crystal, space group, theory, lowest optical phonon at the zone centre (negative if imaginary) [cm⁻¹]
Ta₂W₃Nb₂, R3̄m, HSE06 hybrid DFT, 126.5